First-principles data

Q: What does r²SCAN + T-matrix and Boltzmann transport give for substitutional Re on the Ga site in GaN (charge +2, 2 unpaired electrons, no free-carrier scattering, 1e20 defects/cm³) (remark: this method missed its lab check on dopants that give free carriers; leaves out scattering by the defect's spin or reorientation)?
A: The mean phonon-defect scattering rate from the mass change alone (1 THz) is 0.14 ns⁻¹, the mean phonon-defect scattering rate from the mass change alone (1.5 THz) is 0.91 ns⁻¹, the mean phonon-defect scattering rate from the mass change alone (2 THz) is 4.1 ns⁻¹, the mean phonon-defect scattering rate from the mass change alone (3 THz) is 79 ns⁻¹, the mean phonon-defect scattering rate from the mass change alone (4 THz) is 80 ns⁻¹ and the mean phonon-defect scattering rate from the mass change alone (6 THz) is 32 ns⁻¹.

Q: What does r²SCAN + T-matrix and Boltzmann transport give for substitutional P on the O site in bixbyite In2O3 (charge +3, P relaxed off the site, like an interstitial beside a vacancy, no free-carrier scattering, 1e20 defects/cm³) (remark: this method missed its lab check on dopants that give free carriers)?
A: The mean phonon-defect scattering rate from the mass change alone (0.5 THz) is 0.00026 ns⁻¹, the mean phonon-defect scattering rate from the mass change alone (1 THz) is 0.0041 ns⁻¹, the mean phonon-defect scattering rate from the mass change alone (1.5 THz) is 0.020 ns⁻¹, the mean phonon-defect scattering rate from the mass change alone (2 THz) is 0.065 ns⁻¹, the mean phonon-defect scattering rate from the mass change alone (3 THz) is 0.24 ns⁻¹ and the mean phonon-defect scattering rate from the mass change alone (4 THz) is 0.32 ns⁻¹.

Q: What does HSE06 (partly with r²SCAN force constants) + T-matrix and Boltzmann transport give for a substitutional Se atom in cubic C (#227) (charge +1, 1 unpaired electron, no free-carrier scattering, 1e20 defects/cm³) (remark: the same calculation in r2SCAN missed its lab check on dopants that give free carriers; leaves out scattering by the defect's spin or reorientation; from a small supercell, whose images affect the defect strongly)?
A: The mean phonon-defect scattering rate from the mass change alone (4 THz) is 1.8 ns⁻¹, the mean phonon-defect scattering rate from the mass change alone (6 THz) is 16 ns⁻¹, the mean phonon-defect scattering rate from the mass change alone (8 THz) is 170 ns⁻¹, the mean phonon-defect scattering rate from the mass change alone (12 THz) is 210 ns⁻¹, the mean phonon-defect scattering rate from the mass change alone (16 THz) is 74 ns⁻¹ and the mean phonon-defect scattering rate from the mass change alone (24 THz) is 75 ns⁻¹.

Q: What does PBEsol (partly with r²SCAN force constants) + T-matrix and Boltzmann transport give for Mn on Ga's site in β-Ga2O3 (C2/m) (octahedral Ga site, neutral, 4 unpaired electrons, 1e20 defects/cm³) (remark: the same calculation in r2SCAN missed its lab check; leaves out scattering by the defect's spin or reorientation)?
A: The mean phonon-defect scattering rate from the mass change alone (1.5 THz) is 0.022 ns⁻¹, the mean phonon-defect scattering rate from the mass change alone (2 THz) is 0.084 ns⁻¹, the mean phonon-defect scattering rate from the mass change alone (3 THz) is 0.37 ns⁻¹, the mean phonon-defect scattering rate from the mass change alone (4 THz) is 3.0 ns⁻¹ and the mean phonon-defect scattering rate from the mass change alone (6 THz) is 4.1 ns⁻¹.

Task: estimate the r²SCAN + T-matrix and Boltzmann transport result for substitutional Ta on the Al site in AlN (charge +1, 1 unpaired electron, no free-carrier scattering, 1e20 defects/cm³) (remark: this method missed its lab check on dopants that give free carriers; leaves out scattering by the defect's spin or reorientation; the force constants are rough).
Answer: mean phonon-defect scattering rate from the mass change alone (2 THz) 6.8 ns⁻¹, mean phonon-defect scattering rate from the mass change alone (3 THz) 110 ns⁻¹, mean phonon-defect scattering rate from the mass change alone (4 THz) 560 ns⁻¹, mean phonon-defect scattering rate from the mass change alone (6 THz) 90 ns⁻¹, mean phonon-defect scattering rate from the mass change alone (8 THz) 56 ns⁻¹ and mean phonon-defect scattering rate from the mass change alone (12 THz) 76 ns⁻¹

Task: estimate the PBEsol (partly with r²SCAN force constants) + T-matrix and Boltzmann transport result for substitutional Se on the N site in β-Si3N4 (#176) (2c (on the threefold axis) N site, charge -1, no free-carrier scattering, 1e20 defects/cm³) (remark: the same calculation in r2SCAN missed its lab check on dopants that give free carriers; this method makes the pure crystal's conductivity far too high).
Answer: mean phonon-defect scattering rate from the mass change alone (2 THz) 1.1 ns⁻¹, mean phonon-defect scattering rate from the mass change alone (3 THz) 8.6 ns⁻¹, mean phonon-defect scattering rate from the mass change alone (4 THz) 52 ns⁻¹, mean phonon-defect scattering rate from the mass change alone (6 THz) 110 ns⁻¹, mean phonon-defect scattering rate from the mass change alone (8 THz) 60 ns⁻¹ and mean phonon-defect scattering rate from the mass change alone (12 THz) 54 ns⁻¹

Q: What does HSE06 (partly with r²SCAN force constants) + T-matrix and Boltzmann transport give for substitutional Mg on the Zn site in ZnTe (neutral, 1e20 defects/cm³) (remark: the same calculation in r2SCAN missed its lab check; the change in the bonds probably reaches beyond the atoms calculated)?
A: The mean phonon-defect scattering rate from the mass change alone (0.5 THz) is 0.0096 ns⁻¹, the mean phonon-defect scattering rate from the mass change alone (1 THz) is 0.23 ns⁻¹, the mean phonon-defect scattering rate from the mass change alone (1.5 THz) is 2.8 ns⁻¹ and the mean phonon-defect scattering rate from the mass change alone (2 THz) is 12 ns⁻¹.

Task: estimate the PBEsol (partly with r²SCAN force constants) + T-matrix and Boltzmann transport result for substitutional Cl on the C site in zinc blende SiC (charge +2, 1 unpaired electron, no free-carrier scattering, 1e20 defects/cm³) (remark: the same calculation in r2SCAN missed its lab check on dopants that give free carriers; leaves out scattering by the defect's spin or reorientation; from a small supercell, whose images affect the defect strongly).
Answer: mean phonon-defect scattering rate from the mass change alone (2 THz) 0.055 ns⁻¹, mean phonon-defect scattering rate from the mass change alone (3 THz) 0.32 ns⁻¹, mean phonon-defect scattering rate from the mass change alone (4 THz) 1.2 ns⁻¹, mean phonon-defect scattering rate from the mass change alone (6 THz) 12 ns⁻¹, mean phonon-defect scattering rate from the mass change alone (8 THz) 45 ns⁻¹ and mean phonon-defect scattering rate from the mass change alone (12 THz) 20 ns⁻¹

Task: estimate the r²SCAN + T-matrix and Boltzmann transport result for substitutional La on the Ga site in rhombohedral ZnInGaO4 (#160) (ordered model, neutral, 1e20 defects/cm³) (remark: this method missed its lab check; the real, disordered material conducts heat much less well).
Answer: mean phonon-defect scattering rate from the mass change alone (1.5 THz) 0.67 ns⁻¹

Q: What does r²SCAN + T-matrix and Boltzmann transport give for substitutional Na on the B site in zinc blende BP (charge +1, 1 unpaired electron, Na relaxed off the site, no free-carrier scattering, 1e20 defects/cm³) (remark: this method missed its lab check on dopants that give free carriers; leaves out scattering by the defect's spin or reorientation; rough, as its spin state depends on the k-points; rough, as an atom is too loosely held to be harmonic; its structure depends on the supercell's size)?
A: The mean phonon-defect scattering rate from the mass change alone (1.5 THz) is 0.0054 ns⁻¹, the mean phonon-defect scattering rate from the mass change alone (2 THz) is 0.018 ns⁻¹, the mean phonon-defect scattering rate from the mass change alone (3 THz) is 0.098 ns⁻¹, the mean phonon-defect scattering rate from the mass change alone (4 THz) is 0.36 ns⁻¹, the mean phonon-defect scattering rate from the mass change alone (6 THz) is 3.4 ns⁻¹ and the mean phonon-defect scattering rate from the mass change alone (8 THz) is 13 ns⁻¹.

Task: estimate the PBEsol (partly with r²SCAN force constants) + T-matrix and Boltzmann transport result for S on Si's site in diamond cubic Si (Fd-3m) (neutral, 1e20 defects/cm³) (remark: the same calculation in r2SCAN missed its lab check; rough, as its electronic state depends on the k-points; the force constants are rough; sensitive to a small gap between the defect's levels).
Answer: mean phonon-defect scattering rate from the mass change alone (1 THz) 0.00066 ns⁻¹, mean phonon-defect scattering rate from the mass change alone (1.5 THz) 0.0037 ns⁻¹, mean phonon-defect scattering rate from the mass change alone (2 THz) 0.014 ns⁻¹, mean phonon-defect scattering rate from the mass change alone (3 THz) 0.19 ns⁻¹, mean phonon-defect scattering rate from the mass change alone (4 THz) 1.0 ns⁻¹ and mean phonon-defect scattering rate from the mass change alone (6 THz) 1.0 ns⁻¹

Task: estimate the PBEsol (partly with r²SCAN force constants) + T-matrix and Boltzmann transport result for substitutional Mo on the In site in InN (charge +3, no free-carrier scattering, 1e20 defects/cm³) (remark: the same calculation in r2SCAN missed its lab check on dopants that give free carriers; the change in the bonds probably reaches beyond the atoms calculated; from a small supercell, whose images affect the defect strongly; the host's gap nearly or wholly closes in this functional).
Answer: mean phonon-defect scattering rate from the mass change alone (0.5 THz) 0.00058 ns⁻¹, mean phonon-defect scattering rate from the mass change alone (1 THz) 0.0095 ns⁻¹, mean phonon-defect scattering rate from the mass change alone (1.5 THz) 0.052 ns⁻¹, mean phonon-defect scattering rate from the mass change alone (2 THz) 0.20 ns⁻¹, mean phonon-defect scattering rate from the mass change alone (3 THz) 2.1 ns⁻¹ and mean phonon-defect scattering rate from the mass change alone (4 THz) 3.5 ns⁻¹